Calculated properties

calcium palladium nitride (Ca<sub>4</sub>Pd<sub>2</sub>N) (I4/mmm), neutral O<sub>i</sub> center, 35-atom cell by r2SCAN => density of states within about 0.4 eV of the Fermi level 0.319 states/eV per atom
Hf-Rh-Zn compound Hf<sub>5</sub>Rh<sub>4</sub>Zn (P4/mmm), Nb<sub>Hf</sub> center (site 1 of 3), 1 in 20 by TASK => density of states within about 0.4 eV of the Fermi level 0.644 states/eV per atom
La-Rh-Pd compound La<sub>4</sub>RhPd (P4/mcc) by HSEsol => density of states within about 0.4 eV of the Fermi level 0.924 states/eV per atom
Sc-Pt-Cu compound Sc<sub>6</sub>PtCu<sub>5</sub> (Cmmm) by HSE03 => density of states within about 0.4 eV of the Fermi level 0.561 states/eV per atom
tantalum tungsten molybdenum selenide (TaW<sub>2</sub>MoSe<sub>8</sub>) (P-6m2) by OFR2 => density of states within about 0.4 eV of the Fermi level 0.219 states/eV per atom
CaAg2Ga2 (I4/mmm), Sn substituting for Ga, 1 in 18 by HSE06 => density of states within about 0.4 eV of the Fermi level 0.416 states/eV per atom
pyrite-type PdSe<sub>2</sub>, Cd<sub>Pd</sub> center, 1 in 8 by r²SCAN+SOC => density of states within about 0.4 eV of the Fermi level 0.525 states/eV per atom
nickel cobalt telluride (NiCo<sub>2</sub>Te<sub>4</sub>) (I4<sub>1</sub>/amd) by AM05 => density of states within about 0.4 eV of the Fermi level 0.530 states/eV per atom
CaZn4Ge3 (P4/mmm), Sn substituting for Ge (8-fold site), 1 in 12 by r²SCAN+SOC => density of states within about 0.4 eV of the Fermi level 0.171 states/eV per atom
LaIrGe (P213) by r²SCAN+D3(BJ)-ATM => density of states within about 0.4 eV of the Fermi level 0.355 states/eV per atom
ordered TiV<sub>4</sub>Ge<sub>0.5</sub>Si<sub>2.5</sub> (P1), neutral H<sub>i</sub> center, 32-atom cell by r²SCAN+SOC => density of states within about 0.4 eV of the Fermi level 0.707 states/eV per atom
Nb-Ir-Al compound NbIr<sub>4</sub>Al<sub>5</sub> (P4/mmm) by LDA => density of states within about 0.4 eV of the Fermi level 0.296 states/eV per atom
Sc-Zn-Bi compound Sc<sub>6</sub>ZnBi<sub>2</sub> (P-62m), neutral Zn<sub>Bi</sub> center, 27-atom cell by r2SCAN => density of states within about 0.4 eV of the Fermi level 1.242 states/eV per atom
zinc indium telluride (ZnIn<sub>5</sub>Te<sub>8</sub>) (C2), neutral F<sub>i</sub> center, 28-atom cell by BEEF-vdW => density of states within about 0.4 eV of the Fermi level 0.290 states/eV per atom
yttrium platinum copper germanide (Y<sub>2</sub>Pt<sub>4</sub>CuGe<sub>3</sub>) (P-4m2), neutral Pt<sub>i</sub> center, 30-atom cell by HSE06 => density of states within about 0.4 eV of the Fermi level 0.326 states/eV per atom
Ti<sub>3</sub>GaCN (P-3m1), neutral V<sub>Ti</sub> center (next to 6 N), 48-atom cell by PBEsol => density of states within about 0.4 eV of the Fermi level 0.357 states/eV per atom